First-principles data

formula  functional  remark  activation energy from the adsorbed reactant [eV]
decomposition of adsorbed CH3NCH to adsorbed CH3 and adsorbed HCN on Si/Ti-terminated Ti5Si3(0001)  optB88-vdW//rev-vdW-DF2  the same calculation in rev-vdW-DF2 missed its lab check; the program warned about an electronic state  1.08